A Cr-for-Si substitution (Cr_{Si}) in zinc blende SiC (3C polytype, charge +1, spin 1/2, about D2d symmetry, nucleus: Si with 4 C at 1.88 to 1.92 Å, 3.09 Å from the atom with the most spin, mean of 4 alike) was studied in DD-PBE0 on HSE06 geometries (remark: the isotropic part lacks core polarization), where its isotropic ²⁹Si hyperfine coupling a equals -3.98 MHz and its axial ²⁹Si hyperfine coupling b (A∥ = a + 2b) equals 0.78 MHz.